Simulation summary

Within r2SCAN+rVV10 on rescaled r2SCAN geometries, S bound to the N vacancy in TiAlN$_{2}$ (I4$_{1}$/amd, no. 141) (S, neighbours 3×Al, 3×Ti, 2×N, cost of the vacancy included, S extracted from H$_{2}$S liberating H$_{2}$, removed N returned to the pure element) (remark: not checked against measurements) is found to have a solution energy E$_{sol}$ excluding zero-point energy of 4.14 eV and a solution energy E$_{sol}$ with r²SCAN ZPE of 4.08 eV.
Within DFT-HSE06, Au on Ti's site in rutile TiO2 (P42/mnm) (net spin 0 μB at charge -1 and 1 μB at charge -2) (remark: depends on the cell's size; the host also self-traps holes; a lower state was found; such energies were too low in their lab check) is found to have a vertical luminescence energy for valence-band hole capture, initial defect charge -2 of 1.21 eV and a vertical hole photoionization energy of the defect in charge state -1 of 3.31 eV.
one Br atom on free-standing pristine monolayer 1H-MoS2 (at the transition state for passing through) was studied in r2SCAN+rVV10 (remark: bonds of the sheet break open; new bonds form within the sheet; the top may be in a higher spin state), where its highest harmonic wavenumber of the guest with the sheet frozen equals 298 1/cm, its guest harmonic frequency ω (mode 2 in descending order, sheet held rigid) equals 182 1/cm and its 3rd highest harmonic wavenumber of the guest with the sheet frozen equals 113 1/cm.
Within DD-r2SCAN, a defect pair of a vanadium atom occupying a Si lattice site and a B atom occupying a Si lattice site in 4H-SiC (P6$_{3}$mc, no. 186) (lowest formation energy configuration for each q) (remark: not checked against measurements) is found to have a relaxation volume in charge state -1 with the Fermi level at the valence band maximum of -2.4 Å³, a charge-state -1 relaxation volume, Fermi level pinned to the conduction band edge of -2.9 Å³, a strain derivative of the defect formation energy, dE_f/dε, for biaxial tension in the (001) plane, q = -1, E$_{F}$ at the VBM of 70 meV/%, a minimum ∂E$_{form}$/∂ε over orientations, uniaxial tension along [100] with lateral relaxation, charge state -1, Fermi level at E$_{v}$ of 19 meV/% and a max ∂E$_{form}$/∂ε for [100] uniaxial stress, tension positive, maximum taken over orientations, charge state q = -1, ε$_{F}$ = VBM of 41 meV/%.
F on O's site next to F on O's site in alpha-quartz GeO2 (P3121) (charge 0, atom: F with 1 Ge at 1.78 Å, part of the defect) was studied in r2SCAN ΔSCF (remark: such values missed their lab check, which had only other elements), where its F 1s core-level binding energy shift relative to substitutional F on the O site in charge state +1 equals -3.28 eV, its F 1s BE shift due to initial-state effects, relative to the F-on-O defect at q = +1 equals -3.26 eV and its final-state component of the F 1s CLS (vs. F_O with q = +1) equals -0.02 eV.
Within DFT-HSE06, a Cd atom occupying a Si lattice site in alpha-quartz SiO$_{2}$ (P3$_{2}$21, no. 154) (charge +1, spin 3/2, about C1 symmetry, nucleus: Si with 4 O at 1.60 to 1.67 Å, 1.67 Å from the atom with the most spin) (remark: a lower, rearranged state exists) is found to have an atomic spin population (Voronoi partitioning) of 0.003 electrons, an integrated s spin density inside the atomic PAW sphere of -0.004 electrons, a p-orbital spin population in the atom's PAW sphere of -0.005 electrons and a d-projected spin magnetization within the atom's PAW sphere of 0.005 electrons.
Within rev-vdW-DF2 on r2SCAN+rVV10 geometries, the reaction Hf-O + H2 → Hf-H + H-O of one molecule with one Hf-O bond in Hf$_{2}$Si$_{2}$O$_{5}$N$_{2}$ (amorphous) (at one 2.11 Å bond taken as typical, where the attacked hafnium bonds to 4 O and 2 N and the departing oxygen to 1 Si and 2 Hf, making angles of 97° and 100° with the bond) (remark: not checked against measurements; a learned potential made the glass; other bonds change too; the search is unsure in glasses with a metal) is found to have a ΔE(free molecule + empty glass → pre-reaction complex) of 0.45 eV.
Within ωB97X-D3(BJ), the product complex of the gas-phase ligand exchange Sc(MeCp)3 + AlCl3 → Sc(MeCp)2Cl + Al(MeCp)Cl2 (singlet) is found to have a d(Sc–C) for the bond broken by the reaction of 4.70 Å, a Mayer bond order of the Sc–C bond broken in the reaction of 0.00, a d(Al–Cl) for the bond broken by the reaction of 2.29 Å, a Mayer bond order of the Al–Cl bond broken in the reaction of 0.63, a separation of the scandium and chlorine atoms between which the reaction forms a bond of 2.57 Å and a Mayer bond order of the Sc–Cl bond formed in the reaction of 0.57.
An O atom (bonded to 2 In and 1 Zn; to 2 In and 2 Zn without the defect; 2.54 Å from the defect) at an O vacancy holding one H (charge +1; as H on metal; the missing O was bonded to 3 In and 1 Zn; nearest metals Zn at 2.0 Å, In at 2.1 Å, In at 2.2 Å, In at 2.8 Å and In at 3.5 Å) in amorphous In-Zn oxide (In:Zn = 2:1) was studied in DFT-r2SCAN (remark: not checked against measurements; a learned potential made the glass; without the cell's charged background, about 0.2 eV higher per unit of positive charge; with the core hole its sign may differ), where its initial-state O 1s binding energy relative to the average for oxygen in the defect-free film equals 0.05 eV and its O 1s binding energy shift without final-state effects, relative to the same atom in the absence of the defect equals 0.05 eV.
Within harmonic transition-state theory on rev-vdW-DF2, CH$_{3}$CH$_{2}$I* → CH$_{2}$CH$_{2}$I* + H* on Ru(0001) with 3.1 Me-amd per nm² (1.59 nm² cell, Me-amd: N,N'-dimethylacetamidinate) (remark: this method missed its lab check on clean surfaces' barriers; only an estimate, as no saddle converged; may be too fast, as any rise to the separated fragments isn't counted; a reactant or product has no intact minimum; further bonds break past the saddle) is found to have a base-10 logarithm of the forward reaction rate constant in s⁻¹ at 200 °C of 6.0, a base-10 logarithm of the forward reaction rate constant in s⁻¹ at 300 °C of 7.1 and a base-10 logarithm of the forward reaction rate constant in s⁻¹ at 400 °C of 7.9.
Within r2SCAN + harmonic transition-state theory, migration of the Cl interstitial in TiSi$_{2}$ (Cmcm, no. 63) (chlorine substitutes for and ejects a lattice silicon atom during migration, along [001], where diffusion is fastest, exposed to Cl$_{2}$ gas at 1 bar, hypothetical dilute solid solution with no compound formed) (remark: not checked against measurements; one hop wasn't confirmed by a DFT saddle, so a barrier may be higher; reaching this path from the most stable site may cost more) is found to have a log10 permeability in atoms/(m·s) at 100 °C of -75.9, a log10 permeability in atoms/(m·s) at 400 °C of -34.1 and a log10 permeability in atoms/(m·s) at 800 °C of -14.7.
Within PBEsol on HSE06 geometries, the Si-Ge pair (Si$_{\mathrm{La}}$–Ge$_{\mathrm{La}}$) in hexagonal La$_{2}$O$_{3}$ (P$\bar{3}$m1, no. 164) (charge -1, spin 1/2, about C1 symmetry, nucleus: La with 7 O at 2.36 to 2.80 Å, 3.41 Å from the atom with the most spin) (remark: this charge is never the stable one) is found to have an atomic spin population (Voronoi partitioning) of 0.036 electrons.
Within B2GP-PLYP-D3(BJ)//ωB97X-D3(BJ), gaseous CoCp(CO)(N2) (name: carbonyl(cyclopentadienyl)(dinitrogen)cobalt) (remark: not checked against measurements; the double hybrid and the other functionals disagree; a ground state's spin is unsure) is found to have an electron affinity (adiabatic, anion in loosely held pieces) of -0.66 eV.
Within B3LYP-D4/C-PCM, the aqueous cleavage of the Sc-N bond of ScF2(H2O)-NHSc(OH)2(H2O) (a cluster model of ScN) by F⁻ (3 further explicit waters, etchant at 1 mol/L, a path on which the metal first binds the new group) (remark: this method missed its lab check; the metal has fewer neighbors than in many solids, so may react far more easily than its film; the metal may hold too few waters; ωB97M-V's barriers on metals are below measured ones; forms with a further bridge, which can be much lower, were left out) is found to have a G(top) − G(bottom) at 25 °C for the two points that set the ωB97M-V barrier of 56.2 kJ/mol.
Within HSE06 on r2SCAN geometries, an In atom (neighbours O at 2.09, 2.11, 2.17 and 2.21 Å; H at 1.86 Å; nearest metal Ga at 3.40 Å; 1.86 Å from the defect) at an O vacancy with one H 2.6 Å away (charge 0; as H on metal; the missing O was bonded to 2 In and 1 Ga; the metals nearest to the vacant site are Ga at 1.9 Å, In at 2.3 Å, In at 2.3 Å, Ga at 3.0 Å and In at 3.4 Å) in amorphous In-Ga oxide (In:Ga = 3:1) (remark: a learned potential made the glass; this form is never the stable one in HSE06) is found to have a local s spin magnetization inside the PAW sphere of -0.004 electrons, a p-orbital spin population in the atom's PAW sphere of 0.002 electrons and a d spin density integrated over the atom's PAW sphere of 0.005 electrons.
Within optB88-vdW//rev-vdW-DF2, MoCl5 adsorbed on Si-terminated tetragonal MoSi2(112) precovered with 6.5 CH3 per nm² (1.24 nm² cell) (remark: the same calculation in rev-vdW-DF2 missed its lab check on clean surfaces; the surface itself rearranges; includes a transfer of charge that depends on the cell, and is probably overstated; it may split as it lands; an adsorbed state may be short-lived; the layer has a lower arrangement that the search missed; may include a further rebuilding of the surface; it binds differently on the clean surface) is found to have an adsorption energy relative to that on the clean surface (positive = destabilized) of 2.00 eV.
the reaction Al(CH3)2Cl* → Al(CH3)2* + Cl* on Al-terminated RuAl(100) precovered with 1.9 chd per nm² (1.61 nm² cell, chd: 1,3-cyclohexadiene) was studied in harmonic transition-state theory on r2SCAN+rVV10//rev-vdW-DF2 (remark: the same calculation in rev-vdW-DF2 missed its lab check on clean surfaces' barriers; may be too fast, as any rise to the separated fragments isn't counted), where its base-10 logarithm of the forward reaction rate constant in s⁻¹ at 200 °C equals 5.6, its base-10 logarithm of the forward reaction rate constant in s⁻¹ at 300 °C equals 6.9, its base-10 logarithm of the forward reaction rate constant in s⁻¹ at 400 °C equals 7.8 and its log10(reaction probability per collision from the gas) at 300 °C, site blocking by the layer ignored equals 0.0.
The reaction Si-O + HBr → Si-Br + H-O of one molecule with one Si-O bond in carbon-doped oxide (SiCOH) with one CH3 for every three Si (amorphous Si$_{30}$C$_{10}$O$_{55}$H$_{30}$ model) (encounter complex before reaction at one typical 1.62 Å bond, first shell of attacked Si: 4 O, of departing O: 2 Si, angle at O 137°) was studied in r2SCAN+rVV10 (remark: the glass is a bond-switching model), where its QTAIM charge of the attacked Si center equals 3.27 e, its partial charge (Bader) on the leaving O equals -1.64 e, its q$_{Bader}$(Br of the molecule) equals -0.23 e and its net atomic charge of the transferred H from Bader analysis equals 0.23 e.
Within harmonic transition-state theory on RPBE//rev-vdW-DF2, the reaction CH3CHCHNCH3* → CH3CCHNCH3* + H* on Al/Cu-terminated θ-CuAl2(101) is found to have a base-10 logarithm of the forward reaction rate constant in s⁻¹ at 200 °C of 2.3, a base-10 logarithm of the forward reaction rate constant in s⁻¹ at 300 °C of 4.2 and a base-10 logarithm of the forward reaction rate constant in s⁻¹ at 400 °C of 5.5.
initially bare InP(110), after adsorbing 5.4 Br per nm² (1.47 nm² cell) was studied in HSE06//r2SCAN+rVV10 (remark: a rebuilt layer, which a real surface needn't reach; r2SCAN+rVV10 missed its lab check on level shifts), where its ΔV$_{vac}$ relative to the unmodified surface, referenced to the bulk-like potential in the slab interior equals 1.35 eV.
gaseous GeEtCl3 (name: trichloro(ethyl)germane) was studied in G0W0@ωB97X-D3(BJ)//ωB97X-D3(BJ) (remark: not checked against measurements), where its binding energy of occupied level 12 counted down from the HOMO, degenerate levels counted once equals 21.4 eV, its binding energy of occupied level 13 counted down from the HOMO, degenerate levels counted once equals 25.0 eV, its binding energy of occupied level 14 counted down from the HOMO, degenerate levels counted once equals 25.0 eV and its binding energy of occupied level 15 counted down from the HOMO, degenerate levels counted once equals 26.3 eV.
Within HISS, fluorine incorporated in place of oxygen in an amorphous oxide of In, Ga and Zn in the atomic ratio 1:1:4 (parent site O, CN = 3: Ga (1.82 Å), Zn (1.89 Å), Zn (1.92 Å)) (remark: a learned potential made the glass; not checked against measurements; one site in one model) is found to have a Fermi level, counted upwards from the conduction band minimum, at which the ion takes two electrons and parts into a neutral O vacancy and a distant ion (charge +1) of 0.22 eV.
Within DFT-r2SCAN, an In atom (with a share of the trapped electrons; neighbours O at 2.15, 2.19, 2.24 and 2.24 Å; nearest metal Ga at 2.66 Å; 4.97 Å from the defect) at interstitial H (charge -1; as a hydroxyl; nearest metals Zn at 2.4 Å, Ga at 2.4 Å, In at 2.6 Å, In at 2.8 Å and Zn at 3.0 Å) in amorphous oxide with a metal composition of In:Ga:Zn = 2:1:3 (remark: not checked against measurements; a learned potential made the glass; metals trap two of the electrons, and in HSE06 such forms are almost never as stable as charge +1; without the cell's charged background, about 0.2 eV higher per unit of positive charge; with the core hole its sign may differ) is found to have an initial-state In 1s binding energy relative to the average for indium in the defect-free film of 0.19 eV and an In 1s binding energy shift without final-state effects, relative to the same atom in the absence of the defect of -0.55 eV.
a near-interface Si dangling bond with three Si back-bonds at Al$_{2}$O$_{3}$/Si(001) (0.5 Å into the Si from interface 2, the lower (001) face of Si against Al2O3, total charge 0, reaction: Si• + HF → Si-F + H) was studied in RPBE (remark: one path at one site in one model; an end point may not be fully relaxed; not checked against measurements), where its ΔE$_{rxn}$ (separated reactants → separated products) equals 0.35 eV.